Simulation summary

## a-SrTiO3, reaction Sr-O + H2 → Sr-H + H-O of one molecule with one Sr-O bond, a single representative Sr–O bond, 2.48 Å, whose attacked Sr has 6 O nearest neighbours and whose leaving O has 1 Ti and 3 Sr at angles of 99°, 110° and 149° to it, with the molecule next to the bond prior to reaction
r²SCAN+rVV10 results
remark: a learned potential made the glass; other bonds change too
Bader charge on Sr at the site of attack: 1.62 e
Bader charge of the leaving oxygen: -1.31 e
Bader charge on the attacking H atom of the molecule: -0.02 e
transferred-H Bader charge: -0.03 e